DFT results

Ru₃Te₂ in R32 | DFT (PBEsol) | V/N: 19.1 Å^3/atom
Fe₃Co₂ in P-3m1 | DFT (PBEsol) | magnetic moment per atom: 2.27 μB per atom
La₃Pt₂AuIn₃ in P-62m | DFT (PBEsol) | compression modulus: 93 GPa
La4Ti3O12 in R-3, +1.8% shear strain between [11-20] and [1-100] | DFT (PBEsol) | conduction-band effective mass: 1.54 m_e